formula, functional, remark, mass density (ρ) [g/cm3], E-modulus [GPa], average coordination number, mean nearest-neighbour bond distance [angstrom], per-atom formation energy [eV per atom]
amorphous Ge17S83, r2SCAN+rVV10, a learned potential made the glass, 2.341, 10.9, 2.34, 2.164, -0.103